Simulation summary

gaseous Ta(OMe)3, name: trimethoxotantalum / ωB97M-V//ωB97X-D3(BJ) (remark: not checked against measurements; spin-contaminated; the ion is at best metastable) / negative-ion vertical detachment energy: 0.41 eV